Crystal	Case	Functional	Remark	Result
face-centered cubic iridium	Au_{Ir}-V_{Ir} complex, in the lowest-energy configuration along its migration path	RPBE	the same calculation in PBEsol missed its lab check	trace of the relaxation volume tensor -2.2 Å^3
the gas-phase reaction Zn(NiPr2)2 → Zn(NiPr2) + NiPr2	-	a collision-limit estimate on PBE0-D3(BJ)	not checked against measurements	upper-bound log10 k(p→∞) at 200 °C, with k in s⁻¹ -11.5; upper-bound log10 k(p→∞) at 300 °C, with k in s⁻¹ -5.8; upper-bound log10 k(p→∞) at 400 °C, with k in s⁻¹ -1.8
one Pt atom on a substrate-free 1T-ZrS2 single layer with an isolated S vacancy in the upper atomic plane of S	activated state for permeation through the membrane	r²SCAN+rVV10	-	h above the central plane of the sheet 0.11 Å; atoms-in-molecules (AIM) charge on Pt -0.89 e; Hirshfeld moment on Pt 0.00 Bohr magnetons; net spin magnetization 0 Bohr magnetons; shortest platinum–zirconium distance 2.49 Å; energy penalty for distorting the sheet 1.28 eV
interstitial Cu in amorphous GeSe	defect charge +1, ensemble average over cells	r²SCAN+rVV10 on r²SCAN geometries	not checked against measurements; a learned potential made the glass	Em (10 Å, from lowest-energy site) 0.75 eV